Computed values

Fe$_{2}$AsS$_{3}$ [Pm, no. 6]; DFT (r2SCAN); average volume per atom 14.2 Å3/atom
MgMoO$_{4}$·H$_{2}$O [C2/c, no. 15]; DFT (r2SCAN); net magnetization 0.00 Bohr magnetons per atom
OsAl$_{12}$ [Im$\bar{3}$, no. 204]; DFT (r2SCAN); formation enthalpy -0.15 eV/atom
Ba$_{2}$CdAs$_{2}$ [Cmc2$_{1}$, no. 36]; DFT (r2SCAN); calculated band gap 0.78 eV
cubic RbCdF3 [Pm-3m]; DFT (r2SCAN); net magnetization 0.00 Bohr magnetons per atom
AlN: AlN with 2 O added and 3 N removed, in charge state +2, structure f0d796; DFT (r2SCAN); relative energy (starting structure = 0) -1.33 eV
ScPS [Pnma, no. 62], (1 0 2) facet; DFT (r2SCAN); surface formation energy 0.66 J/m²
Cs$_{3}$C$_{8}$ [R$\bar{3}$m, no. 166]; DFT (r2SCAN); mass density 2.45 g/cc; energy above the convex hull of competing phases 14 meV atom⁻¹; cohesive energy of the solid 5.78 eV/atom; DOS at the Fermi level 0.43 per eV per atom
CeAlSi$_{2}$ [P$\bar{3}$m1, no. 164]; DFT (r2SCAN); mass density 4.45 g/cc; energy above the convex hull of competing phases -7 meV atom⁻¹; cohesive energy of the solid 4.75 eV/atom; DOS at the Fermi level 0.38 per eV per atom
NaBaH$_{3}$ [Pnma, no. 62]; hybrid DFT (HSE06); calculated band gap 3.54 eV
YBe2 [P6/mmm], (10-11) surface; DFT (r2SCAN); electron work function 2.92 eV
ZnTe with As impurities at 10^17.4 cm⁻³, grown at 420 °C under conditions corresponding to 0.2 on a scale from anion-poor (0) to anion-rich (1); VASP (PBEsol with hybrid band edges) (remark: in holes, at the solubility limit); log10 of the doping limit per cubic centimeter 17.66
CaHf(BO$_{3}$)$_{2}$ [R$\bar{3}$, no. 148]; DFT (r2SCAN); average volume per atom 11.2 Å3/atom
LiOH [P2$_{1}$2$_{1}$2$_{1}$, no. 19]; DFT (r2SCAN); net magnetization 0.00 Bohr magnetons per atom
LaIr [Cmcm]; r2SCAN+rVV10; mass density 11.65 g/cc; cohesive energy of the solid 6.61 eV/atom; DOS at the Fermi level 0.20 per eV per atom
Nb$_{2}$GeSiSb$_{2}$ [P$\bar{4}$m2, no. 115], (0 0 1) facet; r2SCAN+rVV10; electron work function 4.97 eV
C: diamond with 1 Si added and 2 C removed, structure 92ff8c; our DFT code (PBEsol); relative energy (starting structure = 0) -5.17 eV
ThCu$_{2}$Sn [P6$_{3}$/mmc, no. 194]; DFT (r2SCAN); mass density 9.95 g/cc; energy above the convex hull of competing phases -10 meV atom⁻¹; cohesive energy of the solid 4.67 eV/atom; DOS at the Fermi level 0.12 per eV per atom
Ga$_{2}$SnTe$_{4}$ [I$\bar{4}$, no. 82]; DFT (r2SCAN); average volume per atom 34.2 Å3/atom
PbSi$_{2}$O$_{5}$ [Pmn2$_{1}$, no. 31]; DFT (r2SCAN); average volume per atom 14.6 Å3/atom
HfTa$_{2}$C$_{3}$ [Immm, no. 71], hydrogen interstitial; DFT (r2SCAN); E$_{bind}$ (single H interstitial) -1.72 eV; volume occupied by a single inserted H atom 3.6 Å3; change in total magnetic moment of the cell on adding one H atom 0.00 μB
MgNiAs [Pnma]; DFT (r2SCAN); mass density 5.85 g/cc; energy above the convex hull of competing phases 27 meV atom⁻¹; cohesive energy of the solid 3.58 eV/atom; DOS at the Fermi level 0.46 per eV per atom
MgPdBi [F$\bar{4}$3m, no. 216], (3 3 1) facet; r2SCAN+rVV10; surface formation energy 0.99 J/m²
B in Si(001) at +2.5% strain under As at Δμ = −0.66 eV; DFT (r2SCAN); chemical potential at which the surface clears -0.907 eV; average surface stress 1.99 N/m; distance to the nearest boundary in the phase diagram 0.20 eV; energy of the segregated relative to the unsegregated state -0.453 eV